DFT results

Compound	Space group	Theory	Atomic volume [Å3/atom]
ThIrSi (thorium iridium silicide)	I41md, No. 109	r²SCAN	21.0